First-principles data

We ran rev-vdW-DF2 on SiCl4 adsorbed on Si-terminated NiSi2(111) precovered with 1.7 PF3 per nm² (1.15 nm² cell) and found that its length of the Cl–Si bond in the adsorbed state is 2.04 Å.